DFT results

Task: estimate the r2SCAN+rVV10 result for Bi4HgSeS6 (space group C2/m).
Answer: electron DOS mass m_de 0.32 m0, electron effective density of states (Nc) at 300 K 4.6e+18 per cm³, energy separation to the next conduction band 0.50 eV, hole effective mass 0.51 m0, DOS effective mass m*_DOS (holes) 0.89 m0 and effective density of states in the valence band at 300 K 2.1e+19 per cm³

Task: estimate the r2SCAN result for Li2CuPa2S6 (space group C2/m).
Answer: electron DOS mass m_de 9.0 m0, electron effective density of states (Nc) at 300 K 6.8e+20 per cm³, splitting between the lowest CB and the next like-spin CB 0.00 eV, DOS effective mass m*_DOS (holes) 19 m0, effective density of states in the valence band at 300 K 2.2e+21 per cm³ and splitting between the top valence band and the next same-spin band 0.74 eV

Q: What does r2SCAN+rVV10 give for CaIn2Se4 (space group Cmcm, orthorhombic)?
A: The electron DOS mass m_de is 0.55 m0, the electron effective density of states (Nc) at 300 K is 1e+19 per cm³, the energy separation to the next conduction band is 1.75 eV, the hole effective mass is 1.0 m0, the DOS effective mass m*_DOS (holes) is 1.9 m0 and the effective density of states in the valence band at 300 K is 6.6e+19 per cm³.

Q: What does r2SCAN+U give for NaAc3Mn2O9 (space group P-3m1)?
A: The electron DOS mass m_de is 1.8 m0, the electron effective density of states (Nc) at 300 K is 6.2e+19 per cm³, the splitting between the lowest CB and the next like-spin CB is 0.52 eV, the hole effective mass is 3.8 m0, the DOS effective mass m*_DOS (holes) is 5.8 m0 and the effective density of states in the valence band at 300 K is 3.5e+20 per cm³.

Task: estimate the r2SCAN result for silver pyrosilicate (Ag6Si2O7) (space group P2/c, monoclinic).
Answer: electron DOS mass m_de 0.56 m0, electron effective density of states (Nc) at 300 K 1e+19 per cm³, energy separation to the next conduction band 1.34 eV, hole effective mass 4.7 m0, DOS effective mass m*_DOS (holes) 6.3 m0 and effective density of states in the valence band at 300 K 4e+20 per cm³

Task: estimate the r2SCAN result for O6RbTaW (space group Ima2, orthorhombic).
Answer: electron DOS mass m_de 2.0 m0, electron effective density of states (Nc) at 300 K 6.8e+19 per cm³, energy separation to the next conduction band 0.08 eV, hole effective mass 2.7 m0, DOS effective mass m*_DOS (holes) 6.6 m0 and effective density of states in the valence band at 300 K 4.3e+20 per cm³

Task: estimate the r2SCAN+rVV10 result for Ge2Na4Te5 (space group P-1, triclinic).
Answer: electron DOS mass m_de 1.6 m0, electron effective density of states (Nc) at 300 K 5.3e+19 per cm³, energy separation to the next conduction band 0.13 eV, hole effective mass 1.5 m0, DOS effective mass m*_DOS (holes) 2.7 m0 and effective density of states in the valence band at 300 K 1.1e+20 per cm³

Task: estimate the r2SCAN result for TbMo2SbO9 (space group C2/c).
Answer: electron DOS mass m_de 3.3 m0, electron effective density of states (Nc) at 300 K 1.5e+20 per cm³, energy separation to the next conduction band 0.03 eV, hole effective mass 13 m0, DOS effective mass m*_DOS (holes) 8.3 m0 and effective density of states in the valence band at 300 K 6e+20 per cm³

Q: What does r2SCAN+rVV10 give for rubidium germanium bromide (RbGeBr3) (space group Pna2_1, orthorhombic)?
A: The electron DOS mass m_de is 0.94 m0, the electron effective density of states (Nc) at 300 K is 2.3e+19 per cm³, the energy separation to the next conduction band is 0.00 eV, the hole effective mass is 0.35 m0, the DOS effective mass m*_DOS (holes) is 0.33 m0 and the effective density of states in the valence band at 300 K is 4.8e+18 per cm³.

Q: What does r2SCAN+rVV10 give for C5H3N2S2 (space group P2_1, monoclinic)?
A: The electron DOS mass m_de is 5.8 m0, the electron effective density of states (Nc) at 300 K is 3.5e+20 per cm³, the splitting between the lowest CB and the next like-spin CB is 0.00 eV, the hole effective mass is 1.6 m0, the DOS effective mass m*_DOS (holes) is 3.1 m0 and the effective density of states in the valence band at 300 K is 1.4e+20 per cm³.

Task: estimate the r2SCAN+U result for Mn2O9P2 (space group Pnma, orthorhombic).
Answer: electron DOS mass m_de 3.0 m0, electron effective density of states (Nc) at 300 K 1.3e+20 per cm³, splitting between the lowest CB and the next like-spin CB 0.00 eV, hole effective mass 10 m0, DOS effective mass m*_DOS (holes) 5.1 m0 and effective density of states in the valence band at 300 K 2.9e+20 per cm³

Q: What does r2SCAN+rVV10 give for C26H22MnN12 (space group P-1)?
A: The electron DOS mass m_de is 5.6 m0, the electron effective density of states (Nc) at 300 K is 3.3e+20 per cm³, the splitting between the lowest CB and the next like-spin CB is 0.07 eV, the spin splitting between the conduction band edges is 0.11 eV, the DOS effective mass m*_DOS (holes) is 11 m0 and the effective density of states in the valence band at 300 K is 9e+20 per cm³.